First-principles data

H on S's site in free-standing monolayer 1T-ZrS2 by dielectric-dependent range-separated hybrid r2SCAN (remark: a shallow level, mostly set by the cell's size; depends on the cell's size; such values missed their lab check) → ε(0/+1) − Ev 2.21 eV, Ec − ε(0/+1) 0.65 eV, CTL (+1/0) w.r.t. vacuum -5.30 eV